Simulation summary

[optB88-vdW] ordered Hf0.375Zr0.625N (P-6m2), P-6m2 ordering, 12% unlike pairs: density of states within about 0.4 eV of the Fermi energy = 0.263 states/eV per atom
[PBE] YCu4Al8 (I4/mmm), ε_biax = +1% in the (100) plane: density of states within about 0.4 eV of the Fermi energy = 0.281 states/eV per atom, energy relative to the unstrained structure = 1.683 meV atom⁻¹
[PBEsol] Ni4In7Sb (R3m): density of states within about 0.4 eV of the Fermi energy = 0.455 states/eV per atom
[LDA] ordered TiS0.5Se1.5 (P3m1): density of states within about 0.4 eV of the Fermi energy = 0.322 states/eV per atom